Simulation summary

Within B3LYP-D4/C-PCM, the second transition state in the aqueous oxidation of the Si-Si bond of SiF3-Si(SiH3)3 (a cluster model of silicon) by HO2⁻ (3 further explicit waters, etchant at 1 mol/L, multistep oxidation; at this point: 2 Si-O bonds form, Si-Si breaks, O-O breaks and 2 H transfers) is found to have a d(Si–Si) for the bond to the leaving group of 2.468 Å and a magnitude of the unstable-mode frequency of 422 1/cm.
Within B3LYP-D4/C-PCM, the second intermediate in the aqueous cleavage of the Si-Si bond of SiH2(SiH3)-SiH3 (a cluster model of silicon) by HO2⁻ (keeping its O-O bond) (3 further explicit waters, etchant at 1 mol/L, associative path; at this point: with the bond broken and a new group on the center) is found to have a d(Si–Si) for the bond to the leaving group of 4.521 Å, a silicon–oxygen distance in the new bond of 1.700 Å and an angle between the newly formed bond and the leaving-group bond of 52 degrees.
Within B3LYP-D4/C-PCM, the third transition state in the aqueous cleavage of the Si-Si bond of Si(OH)2-Si on an edge of a ten-atom cage cut from silicon and capped with H, as on a (100) face (a cluster model of silicon) by HF (3 further explicit waters, etchant at 1 mol/L, associative path; at this point: 2 H transfers) is found to have a d(Si–Si) for the bond to the leaving group of 4.154 Å and a magnitude of the unstable-mode frequency of 825 1/cm.
Within B3LYP-D4/C-PCM, the second transition state in the aqueous oxidation of the Si-Si bond of SiH(SiH3)2-SiH3 (a cluster model of silicon) by HO2⁻ (3 further explicit waters, etchant at 1 mol/L, multistep oxidation; at this point: Si-O forms, Si-Si breaks, O-O breaks and H transfer) is found to have a d(Si–Si) for the bond to the leaving group of 2.509 Å, a magnitude of the unstable-mode frequency of 259 1/cm, a r(Si–O, forming) of 2.649 Å and an entering group–reaction centre–leaving group angle of 40 degrees.
the first transition state in the aqueous oxidation of the Si-Si bond of SiH(OH)-SiH2 in the ring SiH(OH)(SiH2)3 (a cluster model of amorphous silicon) by HO2⁻ (3 further explicit waters, etchant at 1 mol/L, multistep oxidation; at this point: Si-O forms) was studied in B3LYP-D4/C-PCM, where its d(Si–Si) for the bond to the leaving group equals 2.358 Å, its magnitude of the unstable-mode frequency equals 101 1/cm, its r(Si–O, forming) equals 2.309 Å and its entering group–reaction centre–leaving group angle equals 79 degrees.
Within B3LYP-D4/C-PCM, the first intermediate in the aqueous cleavage of the Si-Si bond of SiH(OH)-SiH2 in the ring SiH(OH)(SiH2)4 (a cluster model of amorphous silicon) by HF (3 further explicit waters, etchant at 1 mol/L, associative path; at this point: adduct) is found to have a d(Si–Si) for the bond to the leaving group of 2.352 Å, a silicon–fluorine distance in the new bond of 1.800 Å and an angle between the newly formed bond and the leaving-group bond of 94 degrees.
the first transition state in the aqueous cleavage of the Si-Si bond of SiH(SiH3)2-SiH3 (a cluster model of silicon) by water (helped by NH3) (3 further explicit waters, etchant at 1 mol/L, associative path; at this point: Si-O forms) was studied in B3LYP-D4/C-PCM, where its d(Si–Si) for the bond to the leaving group equals 2.341 Å, its magnitude of the unstable-mode frequency equals 102 1/cm, its r(Si–O, forming) equals 2.195 Å and its entering group–reaction centre–leaving group angle equals 84 degrees.
Within B3LYP-D4/C-PCM, the second transition state in the aqueous cleavage of the Si-Si bond of SiH-Si under the dimer of a nine-atom cage cut from Si(100) and capped with H (a cluster model of silicon) by F⁻ (3 further explicit waters, etchant at 1 mol/L, direct path with no adduct; at this point: H transfer) is found to have a d(Si–Si) for the bond to the leaving group of 4.478 Å and a magnitude of the unstable-mode frequency of 1590 1/cm.
Within B3LYP-D4/C-PCM, the first intermediate in the aqueous cleavage of the Si-Si bond of SiH2(OH)-SiH(SiH3)2 (a cluster model of silicon) by F⁻ (3 further explicit waters, etchant at 1 mol/L, associative path; at this point: adduct) is found to have a d(Si–Si) for the bond to the leaving group of 2.365 Å, a silicon–fluorine distance in the new bond of 1.794 Å and an angle between the newly formed bond and the leaving-group bond of 88 degrees.
the second transition state in the aqueous oxidation of the Si-Si bond of Si(OH)3-SiH3 (a cluster model of silicon) by H2O2 (no further explicit waters, etchant at 1 mol/L, multistep oxidation; at this point: Si-O forms, Si-Si breaks, O-O breaks and H transfer) was studied in B3LYP-D4/C-PCM, where its d(Si–Si) for the bond to the leaving group equals 2.462 Å and its magnitude of the unstable-mode frequency equals 470 1/cm.
the first transition state in the aqueous cleavage of the Si-Si bond of Si(OH)2F-SiH3 (a cluster model of silicon) by HF (3 further explicit waters, etchant at 1 mol/L, associative path; at this point: Si-F forms and 2 H transfers) was studied in B3LYP-D4/C-PCM, where its d(Si–Si) for the bond to the leaving group equals 2.332 Å, its magnitude of the unstable-mode frequency equals 151 1/cm, its r(Si–F, forming) equals 2.274 Å and its entering group–reaction centre–leaving group angle equals 78 degrees.
the second transition state in the aqueous cleavage of the Si-Si bond of Si(OH)3-SiH3 (a cluster model of silicon) by HF (1 further explicit water, etchant at 1 mol/L, associative path; at this point: Si-Si breaks and H transfer) was studied in B3LYP-D4/C-PCM, where its d(Si–Si) for the bond to the leaving group equals 3.339 Å and its magnitude of the unstable-mode frequency equals 111 1/cm.